CH3C(O)CHCCH2 on η2-CuAl(001) with mixed Al/Cu termination (cell axes ordered b < c < a) was studied in r2SCAN+rVV10//rev-vdW-DF2 (remark: the same calculation in rev-vdW-DF2 missed its lab check on binding energies), where its harmonic Gibbs free energy of adsorption at 10 Pa and 200 °C equals -1.94 eV, its harmonic Gibbs free energy of adsorption at 10 Pa and 300 °C equals -1.63 eV and its harmonic Gibbs free energy of adsorption at 10 Pa and 400 °C equals -1.33 eV.